Computed values

1. N dopant on the O sublattice at the (100)-plane 180° domain wall in tetragonal PbTiO<sub>3</sub>, SrTiO<sub>3</sub>-clamped a and b axes, net charge -1 on the defect, crystal coordinates (0, 0.5, 0.5) in the non-polar parent cell, defect density on the wall 1 per 65 Å²: HSE06 on r2SCAN+rVV10 geometries (remark: not checked against measurements; uncorrected for its images' field, which can attract the wall) binding energy to the wall (positive if they attract) 0.042 eV, size of its energy difference between the two domains 0.000 eV
2. loss of one H atom from adsorbed CHCCHCHCHO to the Mo(110) surface, leaving CHCCHCHCO* and H*: r2SCAN+rVV10//rev-vdW-DF2 (remark: not checked against measurements) reaction energy (each species adsorbed separately) -0.68 eV
3. bare Al(111), Cl atom (in Cl3Mo; bonded to Mo, and to Al of the surface; one of 3 alike) of the adsorbed product of the step MoCl4* → MoCl3* + Cl* (earlier: MoCl5 dissociates at its bond to Cl), coverage 0.91 per nm²: r2SCAN on r2SCAN+rVV10 geometries (remark: the product may have lower forms) Bader charge of Cl (ground state) -0.76 e, Bader charge of Cl (with the core hole, counting its charge) -0.10 e, adsorbate's gain of Bader electrons with the core hole (which overstates the charge transfer) 0.68, range of the initial-state Cl 2p3/2 shifts over the like atoms (highest less lowest) 0.15 eV
4. an isolated pair of neutral As and Pt atoms, lowest electronic state found, positive if the Pt end is positive: scalar-relativistic r2SCAN dipole moment (1.4 Å apart) -0.34 D, dipole moment (1.5 Å apart) -0.09 D, dipole moment (1.6 Å apart) 0.06 D, dipole moment (1.8 Å apart) 0.16 D, dipole moment (2 Å apart) 0.06 D
5. cubic zinc telluride, point defect B<sub>Te</sub>, each chemical potential set to the energy per atom of the pure element: rev-vdW-DF2 with HSE06 band edges (remark: not checked against measurements) formation energy with Fermi level in mid gap 3.91 eV, most stable charge with Fermi level in mid gap -2 e
6. a-InGaO (In:Ga = 3:1), O atom (bonded to 4 In at 2.15 to 2.38 Å), defect-free, melt-quenched sample 1: r2SCAN with semicore states (remark: such values missed their lab check; a learned potential made the glass) quadrupole coupling C_Q of ¹⁷O 1.79 MHz
7. the reaction cyclo[CH(SiH)CHCHCHCH]* → cyclo[CH(Si)CHCHCHCH]* + H* on Ni/Si-terminated NiSi(010) (axes b < a < c): r2SCAN+rVV10//rev-vdW-DF2 (remark: the same calculation in rev-vdW-DF2 missed its lab check) activation barrier from the adsorbed reactant 0.67 eV
8. zinc-blende GaAs (space group F-43m), vacancy on As's site, charge +3, no free-carrier scattering, 1e20 defects/cm³: PBEsol (partly with r2SCAN force constants) + T-matrix and Boltzmann transport (remark: the same calculation in r2SCAN missed its lab check on dopants that give free carriers; the defect's scattering is probably a little low; a lower structure may have been missed; this charge state may not be the stable one) mean phonon-defect scattering rate (0.5 THz) 0.43 ns⁻¹, mean phonon-defect scattering rate (1 THz) 9.2 ns⁻¹, mean phonon-defect scattering rate (1.5 THz) 77 ns⁻¹, mean phonon-defect scattering rate (2 THz) 120 ns⁻¹, mean phonon-defect scattering rate (3 THz) 110 ns⁻¹, mean phonon-defect scattering rate (4 THz) 26 ns⁻¹
9. otherwise H-covered InN(0001), reaction H2(g) + CH3* → H* + CH4(g) (exchange with a surface group; the molecule's H atom bonds to the surface group's C atom, and the rest of the molecule stays on the surface) at a surface In atom, H on three top atoms in four, a neighbouring In bears H, 1.30 nm² cell: ωB97M-V//r2SCAN+rVV10 (remark: not checked against measurements) adsorption energy before reaction (negative if bound) -0.22 eV, reaction energy (from the separated reactants to the separated products) -0.25 eV, reaction energy (from the separated reactants to the adsorbed products, before desorption) -0.67 eV, desorption energy of the gaseous product 0.42 eV
10. a-InZnO (In:Zn = 2:1), Zn atom (bonded to 5 O at 1.99 to 2.22 Å), defect-free, melt-quenched sample 1: LAK on r2SCAN geometries (remark: such values missed their lab check; a learned potential made the glass) quadrupole coupling C_Q of ⁶⁷Zn 10.2 MHz
11. an O vacancy near the interface of Al2O3 on Al0.25Ga0.75N(0001), 0.8 Å into the amorphous Al2O3 from interface 1, the Ga face, (0001), of Al0.25Ga0.75N against Al2O3, at a site bonded to 2 Al + 1 Ga: HISS (remark: one site in one model; shallow levels aren't counted; a nearby site is lower; a lower state of another sort isn't counted; a lower structure may be missing) stable charge with the Fermi level at the VBM of Al0.25Ga0.75N 2 e, stable charge with the Fermi level at the CBM of Al0.25Ga0.75N 0.00 e
12. MFM capacitor at 0 V (ferroelectric: Pca21 Hf<sub>0.5</sub>Zr<sub>0.5</sub>O<sub>2</sub> (111), both electrodes: Pt (111)), 6 cation planes thick, ordered alloy, fcc Pt strained to fit the film, abrupt single-domain model, polarization counted from cubic fluorite, polarized from bottom to top, with one O vacancy in the outermost layer at the bottom interface, one per 45 Å², neutral cell: r2SCAN+rVV10 (remark: not checked against measurements; an electrode reconstructed) distance from the emptied site to the nearest Zr (after relaxation) 1.96 Å, distance from the emptied site to the nearest Pt (after relaxation) 1.55 Å, distance from the emptied site to the nearest O (after relaxation) 2.17 Å, distance from the emptied site to the nearest Hf (after relaxation) 2.25 Å
13. hexagonal La2O3 (space group P-3m1), vacancy of La, charge -2, spin 1/2, about Cs symmetry, nucleus: La with 8 O at 2.34 to 2.88 Å, 2.75 Å from the atom with the most spin: DD-PBE0 on HSE06 geometries (remark: this charge is never the stable one; the state is in doubt) net spin on the atom (in its Voronoi cell) -0.008 electrons
14. polar o-phase (Pca21) Hf<sub>0.5</sub>Zr<sub>0.5</sub>O<sub>2</sub> (111) film with 6 layers of metal ions and vacuum on both sides, polar c axis, layer-by-layer Hf/Zr ordering, no adsorbates: r2SCAN+rVV10 (remark: not checked against measurements; the k-mesh can miss a band edge) ionisation energy (polarization's positive face) 4.91 eV, ionisation energy (polarization's negative face) 7.21 eV, electron affinity (polarization's positive face) 2.50 eV, electron affinity (polarization's negative face) 4.80 eV, calculated band gap (counting any surface states) 2.4 eV
15. reaction of gaseous NbCl<sub>5</sub> with 13/12 Si<sub>3</sub>H<sub>8</sub>(g) to give solid NbSi<sub>2</sub>, 5/4 SiCl<sub>4</sub>(g) and 13/3 H<sub>2</sub>(g): optB88-vdW//rev-vdW-DF2 (remark: this method missed its lab check, putting depositions too far uphill) electronic reaction energy -2.03 eV, reaction free energy with each gas at 1 bar (200 °C) -3.65 eV, reaction free energy with each gas at 1 bar (300 °C) -3.95 eV, reaction free energy with each gas at 1 bar (400 °C) -4.25 eV
16. amorphous In-Ga-Zn-O (In:Ga:Zn = 1:1:2), O atom (bonded to 1 In, 1 Ga and 2 Zn; 3.04 Å from the defect) at an O vacancy (charge +2; the missing O was bonded to 1 In and 2 Ga; nearest metals In at 2.2 Å, Ga at 3.0 Å, Ga at 3.0 Å, Zn at 3.1 Å and Ga at 3.4 Å): HSE06 on r2SCAN geometries (remark: such values missed their lab check; a learned potential made the glass) quadrupole coupling C_Q of ¹⁷O 3.62 MHz